Calculated properties

## amorphous phase of In-Ga-Zn-O with 1:3:6 cation stoichiometry, Zn atom (bonded to 3 O and 1 H; to 4 O without the defect; 1.78 Å from the defect) at an O vacancy holding two H (charge 0; as two H on metals; the missing O was bonded to 1 In, 1 Ga and 2 Zn; nearest metals Ga at 1.8 Å, Zn at 1.8 Å, Zn at 2.5 Å, In at 2.9 Å and Zn at 3.5 Å)
LAK on r2SCAN geometries results
remark: such values missed their lab check; a learned potential made the glass; includes a lasting rearrangement of the glass
zinc-67 quadrupolar coupling C_Q: 25.6 MHz

## amorphous phase of In-Ga-Zn-O with 4:2:3 cation stoichiometry, Zn atom (bonded to 4 O at 1.91 to 2.13 Å), defect-free, quenched sample 2
r2SCAN with semicore states results
remark: such values missed their lab check; a learned potential made the glass
zinc-67 quadrupolar coupling C_Q: 33.7 MHz

## monoclinic HfO2 in P21/c, Nb on Hf's site
r2SCAN with HSE06 band edges results
remark: a charge may not be stable; this method missed its lab check
lower limit of the stable charge states: -2 e

## surface-bound SiF3 on IrSi (011) in the b < a < c axis setting, Si-terminated
rev-vdW-DF2 results
minimum adsorbate–surface Si–Ir distance: 2.33 Å
F-Si bond length of the adsorbed species: 1.61 Å

## bare Ru(0001) surface, reaction [C2F3O2]* + Ru(EtCp)2 → EtCp* + [C2F3O2]Ru(EtCp)* (Ru(EtCp)2 = bis(ethylcyclopentadienyl)ruthenium) at a full inhibitor layer of CF3COOH (bound by CF3COOH → C2O2F3* + ½ H2; 6.3 per nm²), 1.57 nm² cell, gas at 10 Pa
transition-state theory on rev-vdW-DF2//r2SCAN+rVV10 results
remark: not checked against measurements; a structure isn't fully relaxed; a surface atom is drawn up, over an unknown barrier; from a constrained structure, not a true saddle; its electronic state is in doubt; with estimated vibrations
common logarithm of the forward reaction rate coefficient (per second, from the adsorbed state) at 250 °C: -81.0

## pristine W(110), ordered monolayer of the sulfonic acid C12H26O3S (R-SO3H → RSO3* + ½ H2, R = dodecyl)
optB88-vdW on rev-vdW-DF2 geometries results
remark: not checked against measurements; a small difference, which magnifies errors
reaction energy per additional molecule as coverage goes from 3.54 to 4.04 nm⁻² (negative if favourable): -4.4 eV
reaction energy per additional molecule as coverage goes from 4.04 to 4.72 nm⁻² (negative if favourable): -4.5 eV

## amorphous In-Ga-Zn oxide (In:Ga:Zn = 1:2:1), O vacancy (charge +1; the missing O was bonded to 1 In, 2 Ga and 1 Zn; nearest metals Ga at 1.8 Å, In at 1.9 Å, Ga at 2.5 Å, Zn at 2.6 Å and Ga at 3.8 Å)
r²SCAN results
remark: not checked against measurements; a learned potential made the glass; this form is never the stable one in HSE06
second-moment width √M2 of the full In, Ga and H ESR hyperfine envelope: 118.3 mT
residual In, Ga and H hyperfine-induced ESR width without the dominant nucleus (SD of the full spectrum about its centre): 62.0 mT
effective fraction of the ~170-atom cell over which the spin is delocalised (participation ratio): 0.050

## rhenium germanide (Re3Ge7) in Cmcm, #63, r2SCAN structure, axes a < b < c
PBEsol results
specific Sharvin conductance, (001) plane: 0.0887 ×10¹⁵ S/m²
specific Sharvin conductance, (100) plane: 0.162 ×10¹⁵ S/m²
specific Sharvin conductance, (010) plane: 0.0929 ×10¹⁵ S/m²
specific Sharvin conductance, (110) plane: 0.153 ×10¹⁵ S/m²
specific Sharvin conductance, (101) plane: 0.161 ×10¹⁵ S/m²
specific Sharvin conductance, (011) plane: 0.0919 ×10¹⁵ S/m²

## Cu in Fm-3m, #225, in biaxial tension in (111), equal strains in the plane, free along its normal
r²SCAN results
strain energy at 0.8% biaxial strain: 1.4 meV atom⁻¹
strain energy at 2% biaxial strain: 8.2 meV atom⁻¹
strain energy at 4% biaxial strain: 29.7 meV atom⁻¹
strain energy at 6% biaxial strain: 60.7 meV atom⁻¹
strain energy at 8% biaxial strain: 98.4 meV atom⁻¹
strain energy at 10% biaxial strain: 140.6 meV atom⁻¹

## clean Si0.75Ge0.25(001)-2×1, band of the antisymmetric Si-Cl stretch of Cl bonded to Si (one mode per cell) at the reacting site after the step SiH2Cl2(g) → SiHCl2* + H* (at the two atoms of one dimer (bare Si and bare Si)), 2.4 nm² cell
rev-vdW-DF2 results
remark: the product may have lower forms
average interatomic distance in the bonds that stretch: 2.073 Å

## methyl-terminated OSG (SiCOH) with Me/Si ≈ 0.67 (Si27C18O45H54 cell), reaction Si-O + H2 → Si-H + H-O of one molecule with one Si-O bond, at one 1.63 Å bond picked for a low product, with the attacked Si bonded to 3 O and 1 C, and the leaving O to 2 Si at an angle of 140° to the bond, in the product
r2SCAN+rVV10 results
remark: the glass is a bond-switching model
Bader effective charge of the Si being attacked: 3.01 e
Bader charge of the leaving oxygen: -1.47 e
QTAIM charge of the molecule's attacking H atom: -0.67 e
Bader charge of the transferred hydrogen: 0.65 e

## H-terminated Si(001)-(2×1), reaction SiH4(g) + H* → SiH3* + H2(g) (exchange with a surface group; the two bonds swap partners) at a surface Ge atom next to Si, 2.36 nm² cell
ωB97M-V//r2SCAN+rVV10 with a CCSD(T) cluster correction results
remark: not checked against measurements
E_ads before reaction (negative = bound): -0.26 eV
reaction energy ΔE, separated reactants → separated products: -0.28 eV
product-complex energy relative to the separated reactants (products adsorbed, not yet desorbed): -0.32 eV
E_des of the gaseous product: 0.04 eV

## methyl-functionalized amorphous SiO2 representing SiOCH (Si-CH3 density 2.8 nm⁻², OH density 1.4 nm⁻²) after the surface reaction O-H* + MoOCl4 → O-MoOCl3* + HCl, reaction MoOCl3* + H2 → MoHOCl2* + HCl, 1.45 nm² cell, gas at 10 Pa
transition-state theory on HSE06-D3(BJ)//r2SCAN+rVV10 results
remark: not checked against measurements; one patch of a glass that a learned potential made; the reference surface relaxed to a lower form; the slab may have a lower form
Arrhenius activation energy of the surface reaction starting from the adsorbed state at 250 °C: 1.17 eV
common logarithm of the forward reaction rate coefficient (per second, from the adsorbed state) at 250 °C: -1.4
log10 of the back-reaction rate constant in s⁻¹ at 250 °C: 4.9
kB T² d ln k_des/dT for the gaseous product at 250 °C: 0.15 eV
log10 k_des (k_des in s⁻¹) for the gaseous product at 250 °C: 12.8
log10 of the reaction probability per impingement at T = 250 °C: -13.8

## vacant O site near the boundary between non-crystalline SiO2 and non-crystalline InGaZnO4 (model 2), 0.5 Å into the amorphous SiO2 from interface 2
HISS results
remark: one site in one model; includes a wider rearrangement of the stack; the same calculation in HSE06 missed its lab check
thermodynamic transition level ε(+2/0) relative to the valence band maximum of amorphous InGaZnO4: 3.26 eV

## gas-to-solid reaction forming one CoSi2(s) from Co(CO)4(g) and 2 SiH3N(CH3)2(g), with 2 HN(CH3)2(g), 4 CO(g) and 2 H2(g) as by-products
RPBE//rev-vdW-DF2 results
remark: this method missed its lab check, putting depositions too far uphill
electronic contribution to the reaction energy: 1.07 eV
Gibbs free energy of reaction at 200 °C and 1 bar partial pressure of each gas: -1.94 eV
Gibbs free energy of reaction at 300 °C and 1 bar partial pressure of each gas: -2.54 eV
Gibbs free energy of reaction at 400 °C and 1 bar partial pressure of each gas: -3.13 eV

## polar Pca2₁ Hf0.5Zr0.5O2 containing Gd on 12.5% of cation sites together with compensating O-site vacancies on 3.12% of O sites, (001) film at 0% biaxial strain, one quasi-random Hf14Zr14Gd4O62 cell, single domain, axis 1 the long one and 3 along the polarization as counted from fluorite
LDA results
remark: not checked against measurements
stiffness coefficient C11: 357 GPa
stiffness coefficient C22: 385 GPa
stiffness coefficient C33: 386 GPa
stiffness coefficient C23: 141 GPa
stiffness coefficient C13: 135 GPa
stiffness coefficient C12: 158 GPa